Computed values

Crystal  Symmetry  Case  Functional  Remark  Isotropic ⁷³Ge hyperfine coupling a [MHz]  Axial ⁷³Ge hyperfine coupling b (A∥ = a + 2b) [MHz]
diamond-cubic Ge  Fd-3m  vacancy of Ge next to a vacancy of Ge, at the measured lattice, charge -2, spin 1, about C2h symmetry, nucleus: Ge with 3 Ge at 2.49 to 2.51 Å, 3.35 Å from the atom with the most spin, mean of 2 alike  hybrid DFT (HSE06)  the ground state is unsure; probably depends on the cell's size; the isotropic part lacks core polarization  -63.8  -2.00
rutile GeO2  P42/mnm  F on O's site next to a vacancy of Ge, charge -2, spin 1/2, about Cs symmetry, nucleus: Ge with 6 O at 1.86 to 1.91 Å, 1.91 Å from the atom with the most spin  DD-PBE0 on HSE06 geometries  the isotropic part lacks core polarization  11.0  0.27
zinc-blende SiGe  F-43m  vacancy of Si, an ordered alloy, charge -3, spin 1/2, about C2v symmetry, nucleus: Ge with 3 Si at 2.43 to 2.47 Å, with the most spin, mean of 2 alike  DD-PBE0 on HSE06 geometries  the isotropic part lacks core polarization  -178  -6.78
diamond cubic Si  Fd-3m  Ge on Si's site next to interstitial N, charge 0, spin 1/2, about Cs symmetry, nucleus: Ge with 4 Si at 2.41 to 2.49 Å, part of the defect, 3.98 Å from the atom with the most spin  PBEsol on HSE06 geometries  the isotropic part lacks core polarization  0.31  0.00